{"formula": "wurtzite GaN", "sg": "P6_3mc", "case": "N on the Ga site (N_Ga), net spin moment: 0 μB for charge 0, 1 μB for charge -1, metastable defect configuration for charge 0", "xc": "r²SCAN", "remark": "such energies were too low in their lab check", "Eem^vert (e⁻ capture, initial q = 0) [eV]": 0.08, "vertical electron photoionization energy of the defect in charge state -1 [eV]": 1.31, "Eem for hole capture at q = -1 (vertical, if radiative) [eV]": 1.06, "vertical photoionisation energy for hole release from charge state 0 [eV]": 2.28}
{"formula": "beta-Ga2O3", "sg": "C2/m", "case": "Ga-site vacancy (V_Ga), 4-fold O-coordinated Ga site, mean distance 1.84 Å, total magnetic moment 2 μB for q = -1 and 1 μB for q = -2, metastable configuration for q = -1", "xc": "r²SCAN", "remark": "one charge is never the lowest (negative U); such energies were too low in their lab check", "Eem^vert (e⁻ capture, initial q = -1) [eV]": 1.29}
{"formula": "alpha-Al2O3", "sg": "R-3c", "case": "interstitial Rh, net spin 0 μB at charge +3 and 1 μB at charge +2, in a metastable form at charge +3", "xc": "r²SCAN", "remark": "such energies were too low in their lab check", "Eem^vert (e⁻ capture, initial q = +3) [eV]": 3.03, "vertical electron photoionization energy of the defect in charge state +2 [eV]": 6.16, "Eem for hole capture at q = +2 (vertical, if radiative) [eV]": 0.99, "vertical photoionisation energy for hole release from charge state +3 [eV]": 4.12}
{"formula": "4H-SiC", "case": "Ag at an interstitial site (Ag_i), net spin moment: 1 μB for charge 0, 0 μB for charge -1, metastable defect configuration for charge -1", "xc": "HISS", "remark": "one charge is never the lowest (negative U); such values missed their lab check", "Eem^vert (e⁻ capture, initial q = 0) [eV]": 0.21, "vertical electron photoionization energy of the defect in charge state -1 [eV]": 1.28, "Eem for hole capture at q = -1 (vertical, if radiative) [eV]": 2.41, "vertical photoionisation energy for hole release from charge state 0 [eV]": 3.47}
{"formula": "zinc blende GaAs", "sg": "F-43m", "case": "substitutional Pt impurity at the Ga site (Pt_Ga), total magnetization (μB): 1 for q = 0, 0 for q = -1", "xc": "HISS", "remark": "the spin is unsure; a lower electronic state was found; such values missed their lab check", "Eem^vert (e⁻ capture, initial q = 0) [eV]": 0.74, "vertical electron photoionization energy of the defect in charge state -1 [eV]": 1.12, "Eem for hole capture at q = -1 (vertical, if radiative) [eV]": 0.60, "vertical photoionisation energy for hole release from charge state 0 [eV]": 0.98}
{"formula": "HfZrO4", "sg": "Pc", "case": "W on Hf's site, net spin 0 μB at charge +2 and 1 μB at charge +1", "xc": "r²SCAN", "remark": "such energies were too low in their lab check", "Eem^vert (e⁻ capture, initial q = +2) [eV]": 1.16, "vertical electron photoionization energy of the defect in charge state +1 [eV]": 2.89}
{"formula": "alpha-quartz SiO2", "sg": "P3_221", "case": "substitutional P impurity at the Si site (P_Si), net spin moment: 1 μB for charge 0, 0 μB for charge -1, metastable defect configuration for charge 0", "xc": "HISS", "remark": "one charge is never the lowest (negative U); such values missed their lab check", "Eem^vert (e⁻ capture, initial q = 0) [eV]": 0.17, "vertical electron photoionization energy of the defect in charge state -1 [eV]": 6.58, "Eem for hole capture at q = -1 (vertical, if radiative) [eV]": 2.40, "vertical photoionisation energy for hole release from charge state 0 [eV]": 8.81}
{"formula": "baddeleyite-type HfO2", "case": "Rh at an interstitial site (Rh_i), total magnetization (μB): 1 for q = 0, 0 for q = -1", "xc": "r²SCAN", "remark": "one charge is never the lowest (negative U); the host also self-traps holes; such energies were too low in their lab check", "Eem for hole capture at q = -1 (vertical, if radiative) [eV]": 2.01}
{"formula": "InGaZnO4", "sg": "P2/m", "case": "Zn-site vacancy (V_Zn), cation-ordered structure, total magnetic moment 1 μB for q = +1 and 0 μB for q = 0", "xc": "HSE", "remark": "one charge is never the lowest (negative U); such energies were too low in their lab check", "Eem^vert (e⁻ capture, initial q = +1) [eV]": 0.16, "vertical electron photoionization energy of the defect in charge state 0 [eV]": 2.99, "vertical photoionisation energy for hole release from charge state +1 [eV]": 2.86}
{"formula": "zinc blende SiGe", "sg": "F-43m", "case": "substitutional N impurity at the Si site (N_Si), ordered compound, not a random alloy, M_tot(q = +1) = 0 μB, M_tot(q = 0) = 1 μB", "xc": "r²SCAN", "remark": "such energies were too low in their lab check", "Eem^vert (e⁻ capture, initial q = +1) [eV]": 0.48, "vertical electron photoionization energy of the defect in charge state 0 [eV]": 0.56, "Eem for hole capture at q = 0 (vertical, if radiative) [eV]": 0.22, "vertical photoionisation energy for hole release from charge state +1 [eV]": 0.29}
{"formula": "β-Si3N4", "sg": "P6_3/m", "case": "vacancy-vacancy pair (V_N–V_Si), 3-fold Si-coordinated N site, mean distance 1.73 Å, total magnetic moment 0 μB for q = -1 and 1 μB for q = -2, metastable configuration for q = -1", "xc": "HISS", "remark": "one charge is never the lowest (negative U); such values missed their lab check", "Eem^vert (e⁻ capture, initial q = -1) [eV]": 3.36, "vertical electron photoionization energy of the defect in charge state -2 [eV]": 5.38, "Eem for hole capture at q = -2 (vertical, if radiative) [eV]": 1.25, "vertical photoionisation energy for hole release from charge state -1 [eV]": 3.26}
{"formula": "diamond cubic Si", "case": "Be at an interstitial site (Be_i), total magnetization (μB): 0 for q = +2, 1 for q = +1", "xc": "DD-r2SCAN", "remark": "such values missed their lab check", "Eem^vert (e⁻ capture, initial q = +2) [eV]": 0.78, "vertical electron photoionization energy of the defect in charge state +1 [eV]": 0.93, "Eem for hole capture at q = +1 (vertical, if radiative) [eV]": 0.22, "vertical photoionisation energy for hole release from charge state +2 [eV]": 0.37}
{"formula": "wurtzite AlN", "sg": "P63mc", "case": "B on Al's site, net spin 1 μB at charge +1 and 0 μB at charge 0", "xc": "DD-r2SCAN", "remark": "such values missed their lab check", "Eem^vert (e⁻ capture, initial q = +1) [eV]": 3.99, "vertical photoionisation energy for hole release from charge state +1 [eV]": 2.66}
{"formula": "monoclinic ZrO2", "sg": "P2_1/c", "case": "substitutional W impurity at the Zr site (W_Zr), total magnetization (μB): 2 for q = 0, 3 for q = -1", "xc": "DD-r2SCAN", "remark": "the host also self-traps holes; such values missed their lab check", "Eem for hole capture at q = -1 (vertical, if radiative) [eV]": 3.79}